Computed values

Compound & System & Functional & Remark & Result \\
\hline
the gas-phase reaction Sn(OtBu)4 + H2O → Sn(OH)(OtBu)3 + tBuOH & - & ωB97M(2)//PBE0-D3(BJ) & not checked against measurements & enthalpy change of the reaction at 298 K 12.2 kJ mol⁻¹ \\
BMe3 adsorbed on bare Ru(0001) & coverage 0.99 per nm², intact & rev-vdW-DF2 & the same calculation in r2SCAN+rVV10 missed its lab check & adsorption energy E_ads (negative = exothermic) -1.12 eV \\
monoclinic P21/c Hf₀.₅Zr₀.₅O₂ doped with 6.25% Ce on the cation sites & clamped to the polar phase's (001) plane at -3% biaxial strain, in its own lowest orientation, one quasi-random Hf15Zr15Ce2O64 cell & DFT-LDA & not checked against measurements & ΔE vs. polar Pca21 film -15.3 meV per formula unit \\
Sb (single atom) / free-standing 1L h-BN with one V_B & - & HSE06+rVV10 on r2SCAN+rVV10 geometries & the same calculation in r2SCAN+rVV10 missed its lab check; the top is a crossing of two electronic states & penetration transition-state energy vs. free atom -2.08 eV; E_TS for penetration vs. adatom on the pristine sheet -1.90 eV \\
amorphous InGaZnO₄ & O atom (neighbours Ga at 1.82 Å (which has 4 O), Zn at 2.01 Å (4 O), In at 2.06 Å (4 O); 2.95 Å from the defect) at an O vacancy (charge +1; the missing O was bonded to 3 In and 1 Ga; nearest metals In at 2.1 Å, In at 2.2 Å, In at 2.3 Å, Ga at 2.3 Å and Ga at 3.3 Å) & LAK on r2SCAN geometries & not checked against measurements; a learned potential made the glass; it may ionize in a larger cell; this form is never the stable one in HSE06 & isotropic ¹⁷O hyperfine constant a_iso -35.7 MHz; ¹⁷O HFC tensor principal value of least magnitude -27.2 MHz; principal value of A(¹⁷O) with the second-largest magnitude -27.6 MHz; principal ¹⁷O HFCC (largest in magnitude) -52.2 MHz \\
Ge(001)-(2×1):Cl surface, apart from the reacting sites & reaction SiH4(g) → SiH3* + H* (dissociative adsorption) at the two atoms of one dimer (bare Ge and bare Ge), 2.56 nm² cell & HSE06-D3(BJ)//r2SCAN+rVV10 & not checked against measurements & reaction energy from separated reactants to product -1.84 eV \\
the reaction H2O* → OH* + H* on Mo(110) precovered with 6.2 Br per nm² & 1.12 nm² cell & harmonic transition-state theory on r2SCAN+rVV10//rev-vdW-DF2 & the same calculation in rev-vdW-DF2 missed its lab check on clean surfaces' barriers; any barrier to entering the layer is left out & log10 of the probability of reaction per impinging gas molecule at 300 °C, provided the layer does not block it -0.6 \\
gas-phase exchange reaction of copper acetylacetonate, Cu(acac)2, with Zn(C₂H₅)₂ yielding Cu(C₂H₅)(acac) and Zn(C₂H₅)(acac) & acac: acetylacetonate & ωB97X-D3(BJ) & - & Δ_rS(298 K, 1 bar) 26.2 J/(mol K); ΔZPVE from reactants to products -2.2 kJ mol⁻¹ \\
AlN(101̄0) surface terminated by one NH₂ per top-layer Al and one H per top-layer N & reaction N-AlEt2* + NH3 → N-AlEt(NH2)* + C2H6 (co-reactant's ligand exchange; following N-H* + AlEt3 → N-AlEt2* + C2H6; the grafted Al is bonded to one N and one NH2 of the surface), 0.93 nm² cell & transition-state theory on rev-vdW-DF2//r2SCAN+rVV10 & r2SCAN+rVV10 missed its lab check on barriers; a higher saddle may lie on the way & log10 k_ads→TS (k in s⁻¹) at 300 °C 1.1; log10 k_ads→TS (k in s⁻¹) at 400 °C 2.7 \\
bare Cu(111) surface relative to amorphous SiO₂ with 4.1 OH nm⁻² & initial uptake of HfCl4 after the inhibitor diethyl sulfide (100 Pa; a full layer wherever it stays), precursor at 10 Pa & transition-state theory on r2SCAN+rVV10 (no better than guessing on published processes) & this method missed its lab check on sticking probabilities; first steps on ideal surfaces, not a film's selectivity; one patch of a glass that a learned potential made; the limits are for a further step that takes 1 s or no time; the slab has a lower form; this approach missed its lab check on selectivity; uptake on Cu(111) is rough & lower bound on log10 of the ratio of uptake rates, Cu(111) to SiO₂, at 150 °C -3.0; lower bound on log10 of the ratio of uptake rates, Cu(111) to SiO₂, at 250 °C -7.5; lower bound on log10 of the ratio of uptake rates, Cu(111) to SiO₂, at 350 °C -7.1; upper bound for the uptake rate on Cu(111) relative to that on SiO₂, as log10, at 150 °C 0.0; upper bound for the uptake rate on Cu(111) relative to that on SiO₂, as log10, at 250 °C 0.0; upper bound for the uptake rate on Cu(111) relative to that on SiO₂, as log10, at 350 °C 0.0 \\
clean (100)-oriented TiN surface & bis(cyclopentadienyl)ruthenium adsorbed on a full inhibitor layer of butylphosphonic acid (bound by BuPO3H2 → PC4H10O3* + ½ H2; 5.6 per nm²), 1.78 nm² cell & r2SCAN+rVV10 & its electronic state is in doubt & closest-contact distance r_min from adsorbate H to inhibitor H 2.25 Å; z-position of the precursor Ru relative to the top heavy atom of the undisturbed layer 3.5 Å; net QTAIM (Bader) charge of the adsorbed species 0.01 e \\
H-passivated GaN(0001) & reaction H* + H* → H2(g) (recombinative desorption) at two neighbouring top atoms (Ga-H and Ga-H), H on three top atoms in four, 1.05 nm² cell & RPBE//r2SCAN+rVV10 & not checked against measurements & overall reaction energy, products separated 1.98 eV; ΔE_rxn (adsorbed products, before desorption) 2.04 eV; energy required to desorb the gaseous product -0.06 eV \\